Calculated properties

compound & symmetry & system & theory & lattice constant a [angstrom] & length of lattice vector b [angstrom] & unit cell dimension c [angstrom] & mean dopant–neighbour distance over the 3 closest atoms [angstrom] & volume change per atom [%] \\
\hline
Ge$_{3}$NaP$_{3}$ & Pmc2$_{1}$ & arsenic replacing phosphorus (site 1 of 3), 1-in-12 replacement & DFT-PBE & 3.682 & 8.463 & 10.63 & 2.466 & 0.759 \\